| Crystal | Space group | System | Method | Remark | Result |
|---|---|---|---|---|---|
| Mg0.857Zn0.143V2O6 | C2/m | random alloy | r²SCAN | - | alloy mixing energy E_mix 0.2 meV atom⁻¹; symmetric Margules parameter W 0.014 eV per shared site; D_calc 3.75 g cm⁻³; deviation from Vegard's law, (V − V_Vegard)/V_Vegard -0.1 % |
| w-AlN | - | substitutional B impurity at the N site | r2SCAN with HSE06 band edges | - | (1-/2-) defect level above the top of the valence band 3.83 eV; (1-/2-) defect level below the bottom of the conduction band 1.76 eV |
| LaZnB₅O₁₀(102̄) surface | P2₁/c | outermost layer LaO, subsurface BO, from the bulk band edges | r²SCAN | - | VBM depth below vacuum 6.0 eV |
| InGeTe₃(0001) surface | P3̄1m | outermost layer 3 Te, subsurface Ge, from the bulk band edges | r2SCAN+rVV10 | - | electron affinity χ 4.7 eV |
| diamond cubic Si | Fd-3m | Ga on Si's site next to Ga on Si's site | HSE06 | - | binding energy (positive = bound) for p-type limit, E_F = E_v 0.84 eV; binding energy (positive = bound) for E_F = E_v + E_g/2 -0.28 eV; binding energy (positive = bound) for n-type limit, E_F = E_c -0.60 eV; binding energy (positive = bound) for neutral defects 0.84 eV |
| BaSr₃S₄(110) surface | P4/mmm | outermost layer BaSr₃S₄, subsurface BaSr₃S₄ | r2SCAN+rVV10 | - | height of occupied surface states above the valence-band maximum (VBM) 0.18 eV; scalar surface stress ½ Tr f (positive if tensile) 0.9 N/m |
| RbZn₂(HPO₄)(PO₄) | P1̄ | substitutional Cl impurity at the O site, 2i site at (0.46, 0.73, 0.98) | DD-RSH-CAM | - | (1+/1-) defect level above the top of the valence band 6.13 eV; (1+/1-) defect level below the bottom of the conduction band 3.02 eV |
| MgGeTeO₆ | P3̄1c | self-trapped hole (STH) | r²SCAN | - | self-trapping energy 0.76 eV; energy level above the valence band maximum 1.93 eV; energy cost of the lattice distortion 1.17 eV; hopping activation energy E_a 0.13 eV |
| Tl₂PbNb₂O₇ | C2/m | - | r2SCAN+rVV10 | - | formation energy -2.2 eV per atom |
| monoclinic ZrO₂ | - | substitutional Ca impurity at the Zr site | r²SCAN | the host may rearrange around Ca_Zr(0) | (0/2-) defect level above the top of the valence band 0.49 eV |
| LaY₇O₁₂ | C2/c | La-on-Y antisite defect, 8f site at (0.22, 0.25, 0.72) | r2SCAN with HSE06 band edges | - | unpaired-electron count n_unp at a net charge of 0 0.00; unpaired-electron count n_unp at a net charge of -1 1 |
| Ti3O3N2 | Cm | Al on Ti's site, site 2a at 0 0 0 | r2SCAN with HSE06 band edges | further charges may be stable | (0/1-) defect level above the top of the valence band 0.40 eV; (0/1-) defect level below the bottom of the conduction band 2.58 eV |
| Bi₁₂TiO₂₀(110) surface | I23 | outermost layer half a plane of Bi, subsurface 3 O | r²SCAN | - | Bi surface-atom displacement along the outward normal, referenced to the slab center -0.28 Å |
| orthorhombic Ti₃Sn(110) surface | - | outermost layer TiSn, subsurface Ti | r²SCAN | - | magnetization integrated within the sphere around each topmost Ti atom 1.33 μ_B |
| Zr₃InC(001) surface | Cmcm | outermost layer ZrIn, subsurface Zr and, on the other side, outermost layer Zr, subsurface C | r²SCAN | - | mean surface excess energy per unit area 1.81 J/m^2; average of the principal surface stresses (mean of both faces, tension positive) 2.7 N/m |
| InAlP2 | P-4m2 | Al vacancy | r2SCAN with HSE06 band edges | - | emission FWHM at room temperature for electron capture in charge state -1 0.25 eV |